Calculated properties

Q: What does DFT-HSE06 give for ScAmO3 (Pnma)?
A: The theoretical band gap is 2.87 eV.